[r²SCAN+D3(BJ)] gamma-InSe (R3m), 2D sheet, 1-layer slab: valence band maximum below the vacuum level = 6.24 eV